## Si(100)-(2×1):F with one F on each dimer atom, etch step (*Si)SiF3 → *SiF + SiF2(g) (SiF2 leaving; once the site has reacted with 2 F2), 1.18 nm² cell
transition-state theory on ωB97M-V//r2SCAN+rVV10 with a CCSD(T) cluster correction results
remark: r2SCAN+rVV10 missed its lab check on barriers; the products lie above the transition state
log10 of the first-order rate constant k (s⁻¹) for crossing the barrier at 25 °C: -27.8
log10 of the first-order rate constant k (s⁻¹) for crossing the barrier at 250 °C: -10.2
log10 of the first-order rate constant k (s⁻¹) for crossing the barrier at 600 °C: -0.9

## amorphous SiO2 with 4.1 Si-CH3 per nm², etch step (*O)3Si(CH3) + HF(g) + NH3(g) → (*O)3SiF + CH4(g) + NH3(g) (HF replacing CH3, with NH3 as the proton's relay), at the Si that starts bonded to O at 1.62, O at 1.64, O at 1.67 and C at 1.85 Å, whose 1.85 Å bond breaks, 1.45 nm² cell
transition-state theory on HSE06-D3(BJ)//r2SCAN+rVV10 with a ωB97M-V cluster correction results
remark: r2SCAN+rVV10 missed its lab check on barriers; a lower path may exist; may include the release of crowding strain; one patch of a glass that a learned potential made; one site of one small amorphous model
log10 of the rate constant in s⁻¹ for passage from the adsorbed state through the TS at 25 °C: -26.7
log10 of the rate constant in s⁻¹ for passage from the adsorbed state through the TS at 250 °C: -10.5
log10 of the rate constant in s⁻¹ for passage from the adsorbed state through the TS at 600 °C: -1.8